Crystal & Space group & System & Method & Remark & Calculated band gap [eV] \\
\hline
K₂BaGeSSe₃ & P1, #1 & - & DFT-HSE06 & - & 3.05 \\
CaGeTe₂ & Fd3̄m, #227 & - & vdW-DF3-opt2 & - & 1.75 \\
NiPd₄Ru₄ & I4/mmm, #139 & - & LDA (VWN) & - & 0.00 \\
2H-copper(I) aluminate & P6₃/mmc, #194 & - & DFT-r2SCAN & - & 2.26 \\
In8P7Sb & P-4m2 & - & GW (G₀W₀@HSE06) & - & 1.08 \\
ZnTi₂Br₄ & C2/m, #12 & in the Ti₂HgBr₄ lattice & HSE12s & - & 0.33 \\
FeMn3Ni3 & R3m & -0.8% uniaxial strain along [0001] & v2-sregTM & - & 0.00 \\
FeMn3Pd3 & Cm & - & DFT-r2SCAN & not the ground state & 0.00 \\
Mn6SiC2F6 & P-31m & - & PBEsol+DMFT & - & 0.00 \\
Sn₂NiPd₃Sb₆ & R3̄, #148 & in the Pd₃AuSn₂Sb₆ lattice & DFT-PBEsol & - & 0.00 \\
ZrTeFI & R3m, #160 & in the ZrTeHI lattice & HLE17 & - & 0.56 \\
ilmenite NiTiO3 & R-3 & at 12 GPa & r2SCANh & - & 3.35 \\